{"compound": "a-InGaZnO₄", "system": "In atom (neighbours O at 2.07, 2.16, 2.18 and 2.31 Å; nearest metal Ga at 2.85 Å; 5.14 Å from the defect) with the most spin in its sphere at an O vacancy holding one H (charge 0; as H on metal; the missing O was bonded to 1 In, 1 Ga and 2 Zn; nearest metals Zn at 2.0 Å, Zn at 2.0 Å, Ga at 2.5 Å, In at 2.6 Å and Ga at 3.3 Å)", "method": "LAK on r2SCAN geometries", "remark": "not checked against measurements; a learned potential made the glass; the isotropic part lacks core polarization; this form is never the stable one in HSE06", "isotropic part of the ¹¹⁵In hyperfine tensor [MHz]": 3185, "¹¹⁵In hyperfine interaction along the principal axis of weakest coupling [MHz]": 3096, "intermediate-magnitude principal value of the ¹¹⁵In hyperfine tensor [MHz]": 3100, "largest-magnitude principal value of the ¹¹⁵In hyperfine tensor [MHz]": 3360}